Within r2SCAN+U, NiVF4 (space group P21212) is found to have an atomic volume of 11.6 Å^3/atom.
The (111) face of BaB4O7 (space group Pmn2_1, No. 31) was studied in r2SCAN, where its γ_surf equals 0.97 J/m².
GeTeSe (space group I4_1/a, No. 88) was studied in r2SCAN+rVV10, where its net magnetic moment μ equals 0.00 μ_B/atom.
Within r2SCAN, the (104) face of ThMn2GaGe (space group I4mm, No. 107) is found to have a γ_surf of 1.45 J/m².